Calculated properties

Formula, Symmetry, System, Method, Calculated minimum direct energy gap [eV]
Ti3SnO8, "P-43m, no. 215", cell parameters taken from Zr3SnO8, r²SCAN, 2.240